Crystal & Symmetry & System & Functional & Remark & Result \\
\hline
TaMoN & P4/nmm & P_N center, 1 of 8 replaced & LAK & - & average DOS within approximately ±0.4 eV of the Fermi level 0.259 states/eV per atom \\
rhombohedral LaAlO₃ & - & neutral V_La center, supercell of 40 atoms & PBE+D3(BJ) & doubtful: the moment doesn't fit the electron count, so bands are partly filled on this k-mesh & total spin moment m_s of the cell 1.666 μ_B; maximum spin magnetic moment on a single atom 0.086 μ_B \\
ε-AuSn₂ & - & - & LAK & - & average DOS within approximately ±0.4 eV of the Fermi level 0.279 states/eV per atom \\
In₄P₂AsBi & P1 & - & DFT (PBEsol) & - & cell length a 4.316 Å; b 7.532 Å; length of lattice vector c 7.531 Å; density 5.780 g/cm3; average distance from each atom to its closest neighbor 2.604 Å; mean separation ⟨d⟩ between bismuth and its 4 closest neighbors 2.829 Å \\
(010) GeSc₂SeTe₃ surface & Imm2 & 5.7 Å thick & HSEsol & - & E_vac − E_CBM 3.91 eV \\
(11-20) Ge₂SiC surface & P3m1 & 5.3 Å thick & DFT (r2SCAN) & - & average distance from each atom to its closest neighbor 2.052 Å; separation of the film's two opposite outermost atomic planes 4.506 Å; separation of the closest pair of atoms 1.875 Å \\
(110) Ti₂HgSn surface & Pmmm & 7.3 Å thick & DFT (r2SCAN) & - & E_vac − E_F 4.24 eV \\
(11-20) In₃AsSb₂ surface & P-3m1 & 4.1 Å thick & DFT (r2SCAN) & - & E_vac − E_F 4.27 eV \\